Calculated properties

Task: estimate the HSE06 (partly with r2SCAN force constants) + T-matrix result for the iron interstitial in ZnInGaO4 (space group #160) (modeled as ordered, net defect charge +3 e, N↑ − N↓ = 5) (remark: not checked against measurements; the defect's scattering is probably a little low; a charged defect's resonance can depend on the cell's size; leaves out scattering by the defect's spin or reorientation; the real, disordered material conducts heat much less well).
Answer: lowest resonant phonon-scattering frequency (sharp or broad, from the scattering phase shifts) 1.7 THz

Task: estimate the r2SCAN result for boron substituting for gallium paired with lithium substituting for gallium in wurtzite GaN (space group #186) (charge -2, C1 symmetry, local vibrational mode: the 5th highest of 8 found about its light atoms, mainly a stretch of N-B, in a phonon gap) (remark: its lab check passed, but had no case like this; further local modes may be missing).
Answer: harmonic wavenumber 486 cm-1, harmonic wavenumber (¹⁰B in place of ¹¹B at the defect's B) 494 cm-1 and harmonic wavenumber (¹⁵N in place of ¹⁴N at an N 1.72 Å from the defect's B) 482 cm-1

Task: estimate the DD-PBE0 on HSE06 geometries result for antimony substituting for nitrogen in w-AlN (charge +2, spin 1, about Cs symmetry, nucleus: N with 4 Al at 1.87 to 1.91 Å, 2.99 Å from the atom with the most spin, mean of 2 alike).
Answer: isotropic ¹⁴N hyperfine coupling a 9.24 MHz, axial ¹⁴N hyperfine coupling b (A∥ = a + 2b) 3.07 MHz, quadrupole coupling eQVzz/h of ¹⁴N -0.40 MHz and net spin on the atom (in its Voronoi cell) 0.119 electrons

Task: estimate the r2SCAN result for the indium interstitial in WC (space group #187) (remark: not checked against measurements; it pushes an atom of C off its site).
Answer: solution energy (against bulk In) 14.68 eV

Q: What does r2SCAN give for the oxygen vacancy near the interface between nitrided SiO2 and the polar faces of 4H-SiC (interface 1: nitrided SiO2/4H-SiC(0001), Si face, depth into amorphous SiO2: 2.0 Å, site coordination: 2 Si) (remark: one site in one model; shallow levels aren't counted; the carrier is trapped on other atoms nearby; its rebonding leaves an atom further out short of a bond)?
A: The stable charge with the Fermi level at the CBM of 4H-SiC is 0.00 e.

Task: estimate the r2SCAN result for an In atom (neighbours O at 2.06, 2.09, 2.16, 2.17 and 2.31 Å; nearest metal Zn at 3.04 Å) in amorphous indium-zinc oxide (1:1 In:Zn) (defect-free, melt-quenched sample 5) (remark: not checked against measurements; a learned potential made the glass).
Answer: initial-state In 1s binding-energy shift (relative to its element's mean in the defect-free film) -0.15 eV

Task: estimate the r2SCAN result for P in place of Ti at the coincidence-lattice heterointerface of C54 TiSi2(001) and Ta-terminated WC-type TaN(0001) (1 solute per 1.38 nm², 7:19 surface-cell coincidence, twist 4.2°, TaN strain -1.2% and -1.8%, axes set so that a < b < c) (remark: not checked against measurements; an idealized interface, with no sites tried inside the TaN; the host has moments that may be an artifact; may depend strongly on the coverage; the conductor would break within itself first).
Answer: free-surface segregation energy from a substitutional site in bulk TiSi2 (negative if bound) (solute on the TiSi2 fracture surface) -4.74 eV

Task: estimate the r2SCAN result for a Zn atom (bonded to 4 O; 3.63 Å from the defect) at an O vacancy holding two H (charge 0; as two H on metals; the missing O was bonded to 4 In; nearest metals In at 1.7 Å, In at 2.4 Å, In at 2.4 Å, In at 2.8 Å and Zn at 3.7 Å) in amorphous indium-zinc oxide (2:1 In:Zn) (remark: such values missed their lab check; a learned potential made the glass; includes a lasting rearrangement of the glass).
Answer: quadrupole coupling C_Q of ⁶⁷Zn 29.4 MHz and field-gradient asymmetry η 0.18

Task: estimate the ωB97M-V/SMD//B3LYP-D4 result for the third transition state in the aqueous cleavage of the Si-N bond of Si(NHSiH3)F2-NHSiH3 (a cluster model of silicon nitride) by HF with HCl (3 further explicit waters, etchant at 1 mol/L, its parts already together, associative path; at this point: Si-O forms).
Answer: Si-N Wiberg bond order (bond to the leaving group) 0.55, intrinsic atomic orbital charge on the central Si 1.97 e, intrinsic atomic orbital charge on the leaving N -0.96 e and Si-O Wiberg bond order (forming bond) 0.05

Task: estimate the LAK on r2SCAN geometries result for a Ga atom (bonded to 4 O; 3.61 Å from the defect) at an O vacancy (charge +2; the missing O was bonded to 2 Ga and 1 Zn; nearest metals Ga at 2.0 Å, Ga at 2.1 Å, Zn at 2.5 Å, Ga at 3.3 Å and Ga at 3.4 Å) in amorphous gallium-zinc oxide (1:1 Ga:Zn) (remark: such values missed their lab check; a learned potential made the glass).
Answer: quadrupole coupling C_Q of ⁷¹Ga 22.4 MHz

Task: estimate the r2SCAN on HSE06 geometries result for sulfur substituting for carbon paired with a missing silicon atom in 4H-SiC (4H polytype, charge +1, spin 3/2, on the hexagonal site of Si and the quasi-cubic site of C, about Cs symmetry, nucleus: Si with 4 C at 1.84 to 1.89 Å, 1.84 Å from the atom with the most spin) (remark: a state with opposed spins is lower; the ground state is unsure; the isotropic part lacks core polarization).
Answer: isotropic ²⁹Si hyperfine coupling a 11.4 MHz and axial ²⁹Si hyperfine coupling b (A∥ = a + 2b) 0.23 MHz

Task: estimate the LC-ωPBE-D3(BJ)/SMD//B3LYP-D4 result for aqueous Sc-N scission with H3PO4 as the etching species (ScF2(H2O)-NHSc(OH)2(H2O) cluster for ScN) (3 extra explicit H2O, [etchant] = 1 M, incoming ligand coordinates to the metal first) (remark: this method missed its lab check; includes the metal's uptake of water; the metal may hold too few waters; forms with a further bridge, which can be much lower, were left out).
Answer: Gibbs energy of the reactant complex relative to the separated reactants (25 °C) -120.4 kJ/mol, Gibbs energy of the first transition state relative to the separated reactants (Sc-O forms, 25 °C) -108.8 kJ/mol, Gibbs energy of the intermediate relative to the separated reactants (with the bond whole and a new group other than water on the metal, 25 °C) -147.4 kJ/mol, Gibbs energy of the second transition state relative to the separated reactants (Sc-N breaks and H transfer, 25 °C) -89.6 kJ/mol and Gibbs energy of the product complex relative to the separated reactants (25 °C) -193.6 kJ/mol

Task: estimate the HISS result for the tungsten interstitial in alpha-Al2O3 (total magnetization (μB): 1 for q = +5, 0 for q = +4) (remark: one charge is never the lowest (negative U); the same atoms are lower as another defect; it has rearranged away from the named sites; a lower electronic state was found; an unsure charge correction; such values missed their lab check).
Answer: relaxation energy (charge +5, from the geometry of charge +4) 2.06 eV and relaxation energy (charge +4, from the geometry of charge +5) 1.66 eV

Task: estimate the r2SCAN result for interstitial hydrogen in amorphous indium tin oxide (In:Sn = 1:1) (hydroxyl on Sn and In (O–metal distances 2.12 and 2.20 Å in that order), charge -1, closest O to H outside the hydroxyl at 1.6 Å) (remark: a learned potential made the glass; this method's wavenumbers just missed their lab check).
Answer: harmonic O-H stretch wavenumber 2887 cm-1, O-H bond length 1.006 Å and Bader charge of H 0.60 e

Q: What does ωB97M-V//ωB97X-D3(BJ) give for the gas-phase formation of MoO2(CH3S)Cl and HCl from MoO2Cl2 and CH3SH by protonolysis (remark: this method missed its lab check on activation energies)?
A: The activation enthalpy at 298 K (from separated reactants, singlet path) is 57.1 kJ/mol.

Q: What does ωB97M-V/SMD//B3LYP-D4 give for the aqueous cleavage of the Ge-H bond of Ge(SiH3)3-H (a cluster model of SiGe) by F⁻ with NH4⁺ (3 further explicit waters, etchant at 1 mol/L, its parts already together, direct path with no adduct) (remark: this method missed its lab check; ωB97M-V's barriers for Ge and SiGe are far above those from measured etch rates)?
A: The Gibbs energy barrier at 25 °C (largest rise from the reactants or any minimum reached first) is 152.4 kJ/mol and the log10 of the Eyring rate per bond in s⁻¹ (25 °C, 1 mol/L of preassociated etchant) is -13.9.

Task: estimate the r2SCAN result for the V_Ti–He complex in Ti2AlC (space group #194) (He with 3 Ti neighbors, one Al vacates its site to form the antisite Al_Ti).
Answer: shortest He-Ti distance 2.22 Å and distance of He from the nearest ideal Al site (a vacated one) 0.98 Å

Task: estimate the harmonic transition-state theory on optB88-vdW//rev-vdW-DF2 result for the loss of one O atom from adsorbed HCOOH to the Ru(0001) surface, leaving CHOH* and O*, at a chlorine precoverage of 5.9 atoms per nm² (A = 1.02 nm²) (remark: the same calculation in rev-vdW-DF2 missed its lab check on clean surfaces' barriers).
Answer: log10 of the forward rate constant in s⁻¹ (200 °C) 0.4, log10 of the forward rate constant in s⁻¹ (300 °C) 2.5 and log10 of the forward rate constant in s⁻¹ (400 °C) 3.9

Task: estimate the r2SCAN molecular dynamics result for one impact of a neutral 35 eV Ar atom on bare W(110) (incident along the normal, aimed at a point 0.1 Å from the middle of the widest gap between the top atoms, on a line that passes 1.57 Å from W at the top and 1.73 Å from W at the top, slab at 0 K, depths below the host's highest atom, negative above it) (remark: one trajectory, not a mean).
Answer: gain in potential energy (at 37.9 fs) 21.58 eV, gain in potential energy (at 78.5 fs) 16.90 eV, gain in potential energy (at 104.1 fs) 16.97 eV, gain in potential energy (at 127.6 fs) 19.66 eV, gain in potential energy (at 151 fs) 21.83 eV and gain in potential energy (at 193.1 fs) 15.37 eV

Q: What does HSE06-D3//r2SCAN+rVV10 give for NO adsorbed on Si(111)-(1×1)-Cl with monolayer Cl termination of the top Si atoms (coverage 0.87 per nm², reacted: its N on 2 Si, its O on 1 Si, inserted into a surface bond, and in the surface 1 Si-Si bond opened) (remark: not checked against measurements; other products may be lower)?
A: The reactive adsorption energy from the gas (negative if exothermic) is 0.08 eV.

Task: estimate the HSE06 on r2SCAN geometries result for an O atom (bonded to 1 In, 2 Ga and 1 Zn; 3.89 Å from the defect) at interstitial H (charge +1; as a hydroxyl; nearest metals In at 2.5 Å, Ga at 2.5 Å, In at 2.6 Å, In at 2.7 Å and Zn at 2.8 Å) in a-In–Ga–Zn–O with cation ratio In:Ga:Zn = 3:1:2 (remark: such values missed their lab check; a learned potential made the glass).
Answer: quadrupole coupling C_Q of ¹⁷O 3.11 MHz

Q: What does r2SCAN give for a vacancy on an O site with Cl incorporated, near the interface of Al2O3 on In0.5Ga0.5As(001) with As termination (1.0 Å into amorphous Al2O3 from interface 1, the upper As-terminated In0.5Ga0.5As(001) face against Al2O3) (remark: one site in one model; one charge is only metastable; the glass itself may hold the carrier; the defect moves or rebonds away from this site; includes a wider rearrangement of the stack; the same calculation in HSE06 missed its lab check)?
A: The transition level above valence band of In0.5Ga0.5As (+1/-1) is 0.41 eV and the transition level above valence band of In0.5Ga0.5As (0/-1) is 0.20 eV.

Q: What does HSE06-D3(BJ)//r2SCAN+rVV10 give for the etch step (*O)3Si(OH) + HF(g) + H2O(g) → (*O)3SiF + H2O(g) + H2O(g) (HF replacing OH, with H2O as the proton's relay) on α-cristobalite SiO2(101) with 4.9 single Si-OH groups per nm² (cell area 1.63 nm²) (remark: r2SCAN+rVV10 missed its lab check on barriers; a lower path may exist)?
A: The activation barrier (from the adsorbed state) is 1.20 eV, the transition-state energy (relative to the separated reactants) is -0.18 eV, the reverse barrier (from the adsorbed products) is 1.24 eV and the overall barrier (largest rise from any state to a later one, desorption included) is 1.20 eV.

Q: What does HSE06 on r2SCAN geometries give for Al_Cd-doped wurtzite CdS (P63mc, 2.78% of Cd sites, 5.5×10²⁰ cm⁻³) (periodically repeated neutral impurity, at the pure host's r2SCAN+rVV10 lattice constants, SOC not included) (remark: this method missed its lab check)?
A: The optical effective mass along c (undoped host with as many electrons in rigid bands) is 0.338 m_e and the optical effective mass perpendicular to c (undoped host with as many electrons in rigid bands) is 0.370 m_e.